Within r²SCAN, V2CrGa2 (space group C2/m) is found to have a number of 3d electrons per vanadium atom in filled states of 3.9, an occupied V 3d band center relative to the Fermi level of -1.53 eV, a number of 3d electrons per chromium atom in filled states of 5.1, an occupied Cr 3d band center relative to the Fermi level of -1.89 eV, a number of 4s electrons per gallium atom in filled states of 1.1 and an occupied Ga 4s band center relative to the Fermi level of -7.12 eV.
Sr3Pd2Ga9 (space group Immm) was studied in r²SCAN, where its volume-normalised absorption cross-section of a small spherical particle in water over 400–700 nm equals 15 μm²/μm³ and its volume-normalised absorption cross-section of a small spherical particle in water over 700–1350 nm equals 4.2 μm²/μm³.
AuBa₆N (space group P3̄1m) was studied in r2SCAN+rVV10, where its normalized volume derivative of the magnetic moment, (V/M)(dM/dV) equals 0.10 and its bulk modulus under hydrostatic loading equals 11.8 GPa.
Within r²SCAN, Ge₂HoRu₂ (space group I4/mmm) is found to have a V/N of 17.5 Å³/atom.
Sc₂Te₃ (space group Immm) was studied in r2SCAN+rVV10, where its conduction-band effective mass equals 0.40 m_e.
Within r²SCAN, tetragonal MoO₆Pr₂ (space group I4₁/acd) is found to have an average Bader volume of Pr of 17.2 Å3, an average Bader volume of Mo of 9.9 Å3 and an average Bader volume of O of 14.6 Å3.
Within r2SCAN+rVV10, C15H6F4INO (space group P21) is found to have a N quadrupolar coupling magnitude of 3.57 MHz, a highest ν_NQR(N) of 2.91 MHz, a principal component of the electric field gradient at the iodine site of 116 ×10²¹ V/m², a η of the EFG at I of 0.10, an I quadrupolar coupling magnitude of 1933 MHz and a highest ν_NQR(I) of 579 MHz.
AgInSn (space group Cm) was studied in r²SCAN, where its average Ag Bader charge equals -0.41 e, its average In Bader charge equals 0.30 e and its average Sn Bader charge equals 0.11 e.
Within r2SCAN+rVV10, CrInSe₃ (space group Pnma) is found to have a c-axis hole effective mass of 1.4 m_e, a hole effective mass along a of 1.5 m_e and a b-axis hole effective mass of 2.2 m_e.
Within r²SCAN, Ba6Nd2Ti4O17 (space group P63/mmc) is found to have an enthalpy of formation of -3.37 eV atom⁻¹.
Within r²SCAN, B₂Mo₂Ru (space group Pnnm) is found to have a number of 4d electrons per molybdenum atom in filled states of 5.1, an occupied Mo 4d band center relative to the Fermi level of -3.61 eV, a number of 4d electrons per ruthenium atom in filled states of 7.1, an occupied Ru 4d band center relative to the Fermi level of -3.46 eV, a number of 2p electrons per boron atom in filled states of 2.4 and an occupied B 2p band center relative to the Fermi level of -5.19 eV.
CuEr₂Ge₄O₁₂ (space group P1̄) was studied in r²SCAN, where its total magnetic moment without the 4f contribution equals 1 μB per formula unit and its magnetization excluding 4f moments equals 0.047 T.